Computed values

At the r²SCAN+rVV10 level, one Mg atom on a substrate-free 1H-WSe2 single layer with an isolated Se vacancy in the upper atomic plane of Se (adatom arriving from the upper side, at its relaxed position, 80-atom periodic layer) shows a HOMO level, with the atom-side vacuum level as zero of -4.66 eV and a LUMO energy referenced to vacuum at the atom-bearing face of -3.84 eV.
At the r²SCAN+rVV10 level, Mo single atom on defective free-standing 1H-WS2 monolayer with a seven-atom vacancy (1 W + its 6 S neighbours) (relaxed adsorbed position, 74 atoms per periodic cell of the sheet) shows a HOMO level, with the atom-side vacuum level as zero of -5.64 eV and a LUMO energy referenced to vacuum at the atom-bearing face of -5.29 eV.